Calculations on gaseous ZnH(OtBu) (name: (tert-butoxo)hydridozinc) with G0W0@ωB97X-D3(BJ)//ωB97X-D3(BJ) (remark: not checked against measurements) yield a binding energy of occupied level 14 (counted from the highest, with levels of like energy grouped) of 17.5 eV, a binding energy of occupied level 15 (counted from the highest, with levels of like energy grouped) of 18.6 eV, a binding energy of occupied level 16 (counted from the highest, with levels of like energy grouped) of 22.4 eV, a binding energy of occupied level 17 (counted from the highest, with levels of like energy grouped) of 24.6 eV and a binding energy of occupied level 18 (counted from the highest, with levels of like energy grouped) of 29.6 eV.
With G0W0@ωB97X-D3(BJ)//ωB97X-D3(BJ), we obtain for gaseous Ga(NEtMe)3 (name: tris(ethylmethylamido)gallium) (remark: not checked against measurements) a binding energy of occupied level 14 (counted from the highest, with levels of like energy grouped) of 15.4 eV, a binding energy of occupied level 15 (counted from the highest, with levels of like energy grouped) of 15.9 eV, a binding energy of occupied level 16 (counted from the highest, with levels of like energy grouped) of 16.7 eV, a binding energy of occupied level 17 (counted from the highest, with levels of like energy grouped) of 19.0 eV, a binding energy of occupied level 18 (counted from the highest, with levels of like energy grouped) of 19.5 eV and a binding energy of occupied level 19 (counted from the highest, with levels of like energy grouped) of 21.4 eV.
Calculations on gaseous GaMe2(tBu) (name: (tert-butyl)dimethylgallium) with G0W0@ωB97X-D3(BJ)//ωB97X-D3(BJ) (remark: not checked against measurements) yield a binding energy of occupied level 14 (counted from the highest, with levels of like energy grouped) of 25.3 eV.
With G0W0@ωB97X-D3(BJ)//ωB97X-D3(BJ), we obtain for gaseous Al(C5Me5)Me2 (name: dimethyl(pentamethylcyclopentadienyl)aluminium) (remark: not checked against measurements) a binding energy of occupied level 14 (counted from the highest, with levels of like energy grouped) of 15.4 eV, a binding energy of occupied level 15 (counted from the highest, with levels of like energy grouped) of 15.6 eV, a binding energy of occupied level 16 (counted from the highest, with levels of like energy grouped) of 17.0 eV, a binding energy of occupied level 17 (counted from the highest, with levels of like energy grouped) of 20.1 eV, a binding energy of occupied level 18 (counted from the highest, with levels of like energy grouped) of 21.1 eV and a binding energy of occupied level 19 (counted from the highest, with levels of like energy grouped) of 22.8 eV.
With G0W0@ωB97X-D3(BJ)//ωB97X-D3(BJ), we obtain for gaseous SbMe2(NCO) (name: (isocyanato)dimethylantimony) (remark: not checked against measurements) a binding energy of occupied level 14 (counted from the highest, with levels of like energy grouped) of 28.2 eV and a binding energy of occupied level 15 (counted from the highest, with levels of like energy grouped) of 33.3 eV.